| formula | space group | case | functional | DOS within ~0.2 eV of E_F [states/eV per atom] |
|---|---|---|---|---|
| ordered Hf0.5Zr0.5Si(100) surface | P21/m | 10.6 Å thin film | GGA-PBE | 0.519 |